Simulation summary

When a slab cut parallel to the (11-20) plane of ordered InP0.75Sb0.25 (approximately 11 Å thick, {110} in cubic notation, with arsenic replacing the outermost antimony) is calculated with HSE06, the ionization energy is 5.27 eV.

When rhombohedral LiInSe2 (10-10) [R-3m, no. 166] (7.9 Å thin film) is calculated with HSE06, the WF is 5.29 eV.

We ran r²SCAN on an Au_Mg center (site 4 of 5) in tetragonal ordered Mg3In0.75Ga0.25 [P4/mmm, no. 123] (1/48 substitution) and found that its density of states N(E) averaged over approximately EF ± 0.4 eV is 0.350 states/eV per atom.

When monoclinic InCuHfSeS2 [P2_1/m, no. 11] is calculated with PBEsol, the formation energy per atom is -0.90 eV per atom.

We ran HSE06 on a Ni_Pt center (4-fold site) in orthorhombic Y2Pt3ZnGa4 [C222, no. 21] (1/9 substitution) and found that its density of states N(E) averaged over approximately EF ± 0.4 eV is 0.376 states/eV per atom.

When Hf substituting for La in La4AgGa [P4/mcc] (1 in 16) is calculated with PBEsol, the density of states N(E) averaged over approximately EF ± 0.4 eV is 1.238 states/eV per atom.

When trigonal Rb2KRhCl6 (10-10) [P-3m1, no. 164] (12.1 Å thin film) is calculated with HSE06, the electron affinity is 2.75 eV.

When cubic Nb4SbSe8 (001) [F-43m, no. 216] (5.3 Å thin film) is calculated with PBEsol, the WF is 4.73 eV.

We ran r²SCAN on a Mn_Ti center (next to 9 Pd and 5 Ti) in tetragonal Ti3Pd5 [P4/mmm, no. 123] (1/12 substitution) and found that its substitution energy is 0.39 eV.

We ran r²SCAN on In substituting for Mg in Mg2Ga5 [I4/mmm] (1 in 12) and found that its substitution energy is 1.01 eV.

When tetragonal Zr2HfSiO8 [I-4, no. 82] is calculated with SCAN, the calculated energy gap is 4.67 eV.

We ran r²SCAN+D3(BJ) on Se substituting for Cl in ZrCl2I2 [P2/c] (1 in 12) and found that its total spin magnetic moment of the cell is 1 μ_B and its largest on-site spin moment is 0.432 μ_B.